First-principles data

Crystal & Symmetry & Method & Result \\
\hline
monoclinic LiCa$_{2}$InO$_{4}$ & P2/m & DFT-r2SCAN & average Bader volume per Li atom 3.4 Å³; average Bader volume per Ca atom 11.1 Å³; average Bader volume per In atom 12.2 Å³; average Bader volume per O atom 15.1 Å³ \\
tetragonal Cs$_{3}$Cd$_{2}$Br$_{5}$Cl$_{2}$ & I4/mmm & r2SCAN+rVV10 & average Bader volume per Cs atom 39.1 Å³; average Bader volume per Cd atom 16.3 Å³; average Bader volume per Br atom 35.5 Å³; average Bader volume per Cl atom 38.0 Å³ \\
tetragonal La$_{3}$Ta$_{2}$P$_{2}$N$_{4}$ & I4/mmm & DFT-r2SCAN & average Bader volume per La atom 19.2 Å³; average Bader volume per Ta atom 12.9 Å³; average Bader volume per P atom 26.8 Å³; average Bader volume per N atom 13.5 Å³ \\
TmPdAs & Pnma & DFT-r2SCAN & average Bader volume per Tm atom 14.8 Å³; average Bader volume per Pd atom 19.1 Å³; average Bader volume per As atom 21.7 Å³ \\
monoclinic Y$_{2}$WMnSi$_{2}$C & Cm & DFT-r2SCAN & average Bader volume per Y atom 14.9 Å³; average Bader volume per W atom 18.4 Å³; average Bader volume per Mn atom 12.9 Å³; average Bader volume per Si atom 21.5 Å³; average Bader volume per C atom 14.5 Å³ \\
orthorhombic SrGdAgSe$_{2}$S & Cmcm & r2SCAN+rVV10 & average Bader volume per Ag atom 19.6 Å³; average Bader volume per Sr atom 19.3 Å³; average Bader volume per Gd atom 16.9 Å³; average Bader volume per Se atom 32.5 Å³; average Bader volume per S atom 26.1 Å³ \\
orthorhombic YRh$_{3}$Si$_{2}$ & Imma & DFT-r2SCAN & average Bader volume per Y atom 15.1 Å³; average Bader volume per Rh atom 18.7 Å³; average Bader volume per Si atom 11.6 Å³ \\
tetragonal Y$_{2}$Ru$_{5}$SnB$_{2}$ & P4/mbm & DFT-r2SCAN & average Bader volume per Y atom 13.1 Å³; average Bader volume per Ru atom 17.3 Å³; average Bader volume per Sn atom 17.3 Å³; average Bader volume per B atom 8.3 Å³ \\
orthorhombic MnIrP & Pnma & DFT-r2SCAN & average Bader volume per Mn atom 10.4 Å³; average Bader volume per Ir atom 17.3 Å³; average Bader volume per P atom 13.6 Å³ \\
CaSc2GaO & P4/mmm & DFT-r2SCAN & average Bader volume per Ca atom 12.8 Å³; average Bader volume per Sc atom 13.3 Å³; average Bader volume per Ga atom 37.0 Å³; average Bader volume per O atom 12.7 Å³ \\
NiAs-type MgTe & P63/mmc & r2SCAN+rVV10 & average Bader volume per Mg atom 6.6 Å³; average Bader volume per Te atom 45.4 Å³ \\
orthorhombic AlCrO$_{2}$Cl$_{2}$ & Pmm2 & r2SCAN+U+rVV10 & average Bader volume per Al atom 3.5 Å³; average Bader volume per Cr atom 8.1 Å³; average Bader volume per O atom 12.4 Å³; average Bader volume per Cl atom 27.6 Å³ \\